Crystal; System; Theory; Minimum Si-Co distance between adsorbate Si and surface Co [angstrom]
SiCl₂ on clean CoSi₂(111) with a Si-Co-Si trilayer termination; 0.91 intact molecules per nm²; vdW-DF2; 2.26